Simulation summary

monoclinic Fe₂SrGe₂ [No. 12] | DFT (r2SCAN) | density ρ 6.13 g/cm^3 | decomposition energy (negative if stable) 91 meV per atom | E_coh 4.04 eV/atom | density of states at the Fermi level 0.38 per eV per atom
ScNi2Si3 [I4/mmm] | DFT-PBEsol | density ρ 4.92 g/cm^3 | decomposition energy (negative if stable) 24 meV per atom | density of states at the Fermi level 0.50 per eV per atom